Computed values

[ωB97M-V//r2SCAN+rVV10] fluorinated (-111) facet of m-HfO₂ carrying 18.3 F per square nanometre, etch step *HfF5 + *O + HF(g) + H2O(g) → *HfF5-F + *O-H + H2O(g) (HF splitting its H-F bond over HfF5 and O, with H2O as the proton's relay), 1.31 nm² surface cell (remark: not checked against measurements; a barrierless path may exist; a higher saddle may lie on the way; other bonds change too; the product isn't quite the equation's; the saddle covers only a later part of the step; the saddle covers only part of the step; the saddle may be that of another motion; the surface is metastable, as it has a lower form): reverse barrier (from the adsorbed products) = 0.06 eV
[ωB97X-D3(BJ)] gaseous Al(OMe)3⁺, doublet, rearranged, cation of: trimethoxoaluminium: shortest Al-O distance = 1.627 Å
[r²SCAN] polar orthorhombic HfO₂ (space group 29) with cation-site Ni at 9.38% and compensating O vacancies on 4.69% of the O sublattice, cell relaxed to zero stress, single Hf₂₉Ni₃O₆₁ SQS, all units switched together via the tetragonal structure (remark: not checked against measurements; an electronic state is unsure): energy of the reversed state relative to the start, with the dopants left in place = 29.5 meV per formula unit, spontaneous polarization (half the charge switched along c) = 42.6 μC/cm²
[LAK on r2SCAN geometries] amorphous In-Ga mixed oxide with a molar In-to-Ga ratio of 2:1, O atom (bonded to 1 In and 3 Ga; 3.79 Å from the defect) at an O vacancy (charge +2; the missing O was bonded to 3 In and 1 Ga; nearest metals Ga at 2.1 Å, In at 2.4 Å, In at 2.6 Å, Ga at 3.2 Å and In at 3.3 Å) (remark: such values missed their lab check; a learned potential made the glass): quadrupole coupling C_Q of ¹⁷O = -2.30 MHz
[r2SCAN+rVV10] bare Ru(0001), reaction HfCp(NMe2)3 → C11H22HfN3* + H* (by C-H scission; HfCp(NMe2)3 = (cyclopentadienyl)tris(dimethylamido)hafnium) at a full inhibitor layer of HCOOH (bound by HCOOH → CHO2* + ½ H2; 7.6 per nm²), less one molecule per cell,, 1.57 nm² cell (remark: not checked against measurements; an unconfirmed saddle; the inhibitors move aside, over an unknown barrier): transition-state energy (relative to the separated reactants) = -0.08 eV, activation barrier (from the adsorbed state) = 1.01 eV, shift of the transition-state energy by the inhibitor (inhibited less uninhibited surface, each at its best site) = 2.97 eV
[r2SCAN+rVV10] Zr(NMe2)4 adsorbed on amorphous Al2O3 with 7.2 F per nm², molecular adsorbate, areal density 0.45 nm⁻² (remark: one small patch, and a learned potential made the glass; the surface is metastable, as it has a lower form; a bond of the surface opens): shortest bond from adsorbate Zr to surface F = 2.30 Å, shortest bond from adsorbate N to surface Al = 1.94 Å, largest change in Zr-N bond length on adsorption = 0.295 Å, largest change in C-N bond length on adsorption = 0.037 Å, largest change in C-H bond length on adsorption = -0.012 Å
[HSE06-D3//r2SCAN+rVV10] clean InP(110) with adsorbed WF₆, molecular adsorbate, areal density 0.68 nm⁻² (remark: the same calculation in r2SCAN+rVV10 missed its lab check): adsorption energy (negative if bound) = -0.86 eV
[RPBE on rescaled rev-vdW-DF2 geometries] B_Al point defect in the uppermost plane of the Al-terminated (110) facet of γ-TiAl, indexed on the four-atom unit cell (remark: the same calculation in rev-vdW-DF2 missed its lab check on pure metals): substitution energy (B taken from gaseous BH3 minus 3/2 H2, Al returned to solid Al) = 0.21 eV, segregation energy (from the like site 5.5 Å deep, negative if this site is favored) = -0.66 eV